Computed values

[rev-vdW-DF2] the reaction Zn(C2H5)2* → Zn(C2H5)* + C2H5* on Ru(0001) precovered with 5.9 Cl per nm², 1.02 nm² cell (remark: this method missed its lab check on clean surfaces' barriers; no saddle was found on the path; the clean surface's value is doubtful): energy of the proposed path's top less that on the clean surface, both relative to the gas = 0.19 eV
[DD-RSH-CAM] ordered Mg₀.₇₅Cd₀.₂₅Te [#215], potassium substituting for cadmium (KCd), chemically ordered alloy (remark: spin-orbit coupling matters here, and is left out; a charge may not be stable; a lower state may be missing; this method missed its lab check): transition level above valence band (+2/+1) = 0.18 eV, transition level below conduction band (+2/+1) = 3.18 eV
[PBEsol on r2SCAN geometries] ZrN [#225], Cd dissolved, chemical potentials bounded by the elemental phases or spontaneous vacancy formation, competing compounds not considered (remark: not checked against measurements): equilibrium activation energy of diffusion as an interstitial, from its most stable site (Zr-rich) = 9.11 eV, equilibrium activation energy of diffusion as an interstitial, from its most stable site (N-rich) = 12.09 eV
[r2SCAN with half a core hole] amorphous oxide with a metal composition of In:Ga:Zn = 1:4:1, O atom (of a hydroxyl; neighbours Ga at 1.89 Å (which has 4 O), In at 2.35 Å (6 O), Zn at 2.38 Å (5 O); H at 0.970 Å; 0.97 Å from the defect) at interstitial H (charge +1; as a hydroxyl; nearest metals Ga at 2.4 Å, In at 2.7 Å, Ga at 3.0 Å, Zn at 3.1 Å and Ga at 3.4 Å), broadening width 1 eV, energies corrected to reproduce the experimental peak in ZnO (remark: such values missed their lab check; a learned potential made the glass): onset of the O K-edge absorption (where the cross-section reaches 0.25 Mb) = 534.00 eV, centroid of the O K-edge absorption (over 528 to 548 eV) = 540.20 eV, peak energy of the O K-edge absorption (1st of 3 peaks) = 537.3 eV, peak energy of the O K-edge absorption (2nd of 3 peaks) = 539.9 eV, peak energy of the O K-edge absorption (3rd of 3 peaks) = 547.4 eV
[r2SCAN+rVV10//rev-vdW-DF2] Ir(Me-amd)(CO)2 adsorbed on Ir(111) precovered with 6.2 CH3 per nm², 1.61 nm² cell, Me-amd: N,N'-dimethylacetamidinate (remark: the same calculation in rev-vdW-DF2 missed its lab check on clean surfaces): adsorption energy (negative if bound) = -2.40 eV, change in adsorption energy from the clean surface (positive if weaker) = 1.56 eV
[harmonic transition-state theory on RPBE//rev-vdW-DF2] loss of one H atom from adsorbed H₂O to the Mo(321) surface, leaving OH* and H*, at a CH₂CHCH₂ precoverage of 2.7 per nm², cell cross-section 1.11 nm^2: log10 of the backward rate constant in s⁻¹ (300 °C, per site at unit coverages) = -1.8
[r2SCAN on HSE06 geometries] zinc-blende GaAs [F-43m], interstitial W, charge +1, spin 1/2, about C3v symmetry, nucleus: W with 4 Ga at 2.57 to 2.74 Å and 6 As at 2.78 to 2.89 Å, part of the defect and with the most spin (remark: transition-metal guests' couplings missed their lab check; the orbital term is left out, and may be large; the isotropic part lacks core polarization; in a test radical the isotropic part was over 25% off the all-electron value): axial ¹⁸³W hyperfine coupling b (A∥ = a + 2b) = 11.3 MHz
[DFT (r2SCAN)] InP [#216], periodically ordered alloy containing 1 Ge_In per 8 In lattice sites, neutral In₇GeP₈ supercell, space group F-43m, (111)[11-2] shear, all other stress components relaxed: true shear stress (at 42% shear strain) = 3.84 GPa
[CCSD(T)//ωB97X-D3(BJ)] gas-phase dissociation Ir(allyl)(CO)2 → Ir(allyl)(CO) + CO (remark: not checked against measurements): bond dissociation energy at 0 K = 2.43 eV
[DD-r2SCAN] diamond cubic Si [Fd-3m], Ir on Si's site, net spin 0 μB at charge +1 and 1 μB at charge 0 (remark: such values missed their lab check): relaxation energy (charge +1, from the geometry of charge 0) = 0.14 eV, Huang Rhys factor (charge +1, from the geometry of charge 0) = 8.4, effective phonon energy (charge +1, along the +1/0 configuration coordinate) = 16 meV, relaxation energy (charge 0, from the geometry of charge +1) = 0.14 eV, Huang Rhys factor (charge 0, from the geometry of charge +1) = 8.5, effective phonon energy (charge 0, along the +1/0 configuration coordinate) = 17 meV
[r2SCAN+rVV10 on r2SCAN geometries] an extra Ag atom in amorphous Si4O5N2, charge +2, Fermi level at mid-gap, mean over cells' lowest sites (remark: not checked against measurements; a learned potential made the glass; charge or spin leaves the guest in some cells): solution energy (against bulk Ag) = 4.63 eV, solution energy (against a free Ag atom) = 1.46 eV
[DFT (PBEsol)] 5-atom Fe cluster on the β-Si₃N₄(10-10) surface terminated by 4.5 NH₂ and 4.5 NH per nm², lowest total energy among the structures sampled, no cluster-surface reaction (remark: the same calculation in r2SCAN+rVV10 missed its lab check; may include a change of the surface itself; an atom lies within the surface; rests on an intact structure that is metastable against reacting with the surface): energy to detach one atom as an isolated adatom = 3.40 eV
[DFT (r2SCAN)] zinc-blende GaP [F-43m], Mg on Ga's site next to Si on Ga's site, charge 0, Cs symmetry, local vibrational mode: the 3rd highest of 4 found about its light atoms: share of the mode's kinetic energy (on the defect's Si) = 0.54, share of the mode's kinetic energy (on a P 2.30 Å from the defect's Si, the higher in share of 2 such) = 0.19, share of the mode's kinetic energy (on a P 2.30 Å from the defect's Si, the lower in share of 2 such) = 0.18, angle of the motion from a ⟨110⟩ direction (for the defect's Si) = 1 degrees
[RPBE//rev-vdW-DF2] Ni(tmeda)Cl2 adsorbed on Al/Ni-terminated NiAl(110) precovered with 11.0 H per nm², 1.64 nm² cell, tmeda: tetramethylethylenediamine (remark: the same calculation in rev-vdW-DF2 missed its lab check on clean surfaces; may be bound too weakly, as this method favours another spin): adsorption energy (negative if bound) = -0.13 eV, change in adsorption energy from the clean surface (positive if weaker) = -0.05 eV
[DFT (r2SCAN)] SnO₂:I (P42/mnm, 3.12% of the O sublattice, [I] = 1.7×10²¹ cm⁻³), neutral dopants in periodic images, cell of undoped host at r2SCAN, Cs, no SOC (remark: the same calculation in HSE06 missed its lab check; the host is distorted throughout the cell; another form is close in energy, and other methods may prefer it): optical effective mass of the electrons = 0.490 m_e, unscreened plasma energy = 2.20 eV
[DD-PBE0 on HSE06 geometries] MgO, chromium substituting for magnesium (CrMg), charge +2, spin 1, about C2h symmetry, nucleus: Cr with 6 O at 1.92 to 1.99 Å, part of the defect and with the most spin (remark: transition-metal guests' couplings missed their lab check; the orbital term is left out, and may be large): isotropic ⁵³Cr hyperfine coupling a = 29.4 MHz, axial ⁵³Cr hyperfine coupling b (A∥ = a + 2b) = -14.0 MHz